Computed values

Calculations on the BaGdZn$_2$Ge$_2$(0001) surface (space group #164) with r2SCAN yield a vacuum work function of 2.26 eV.
With r2SCAN, we obtain for the Co$_5$Al$_4$Si(001) surface (space group #123) a vacuum work function of 4.71 eV.